| crystal | system | method | remark | defect-induced increase in the s-electron population of the atom's sphere |
|---|---|---|---|---|
| gallium zinc oxide (amorphous, 5 Ga per 1 Zn) | Ga atom (with a share of the trapped electrons; neighbours O at 1.87, 1.88 and 1.93 Å; nearest metal Ga at 2.40 Å; 1.57 Å from the defect) at an O vacancy (charge 0; the missing O was bonded to 3 Ga; nearest metals Ga at 1.4 Å, Ga at 1.6 Å, Ga at 2.6 Å, Ga at 3.3 Å and Ga at 3.3 Å) | r²SCAN | a learned potential made the glass; includes a lasting rearrangement of the glass | 0.09 |